Simulation summary

Co3IrGeSi3 (space group R3) / GGA-PBE / lowest q = 0 optical phonon frequency ν_opt (minus sign if imaginary): 123.2 cm⁻¹
Al4MnHgSe8 (space group F-43m) / PET-OMat-S (machine-learned potential) (remark: not the ground state) / lowest q = 0 optical phonon frequency ν_opt (minus sign if imaginary): 54.88 cm⁻¹
zirconium dioxide (space group Pnma) / GGA-PBEsol / lowest q = 0 optical phonon frequency ν_opt (minus sign if imaginary): 18.39 cm⁻¹ / mean high-frequency relative permittivity: 3.239 / isotropically averaged refractive index n(λ → ∞): 1.800 [lab value: ZrO2 (phase not stated): electronic permittivity = 4.8 (from refractive index squared), refractive index = 2.2 (average index)]
strontium hexaboride (space group Pm-3m) / r²SCAN / lowest q = 0 optical phonon frequency ν_opt (minus sign if imaginary): 168.1 cm⁻¹
MgCd2CoO4 (space group P3m1) / MACE-MPA-0 (machine-learned potential) (remark: not the ground state) / lowest q = 0 optical phonon frequency ν_opt (minus sign if imaginary): 37.00 cm⁻¹
Au2CaSi2 (space group I4/mmm), on the lattice of CaNi2Si2 / SevenNet-l3i5 (machine-learned potential) / lowest q = 0 optical phonon frequency ν_opt (minus sign if imaginary): 92.08 cm⁻¹
triiron aluminide (space group Fm-3m) / LDA / lowest q = 0 optical phonon frequency ν_opt (minus sign if imaginary): 223.7 cm⁻¹
half-Heusler RuNbSb / LDA / lowest q = 0 optical phonon frequency ν_opt (minus sign if imaginary): 193.4 cm⁻¹